DFT results

[RPBE] B at the (10-11)[1-210] symmetric tilt grain boundary in hcp Ru, one solute atom per 0.66 nm² (remark: only its sign in r2SCAN was checked against measurements): solute-induced change in the work of separation per solute atom in the Rice-Wang model, lowest-energy site on either fracture surface (negative = embrittling) = -1.53 eV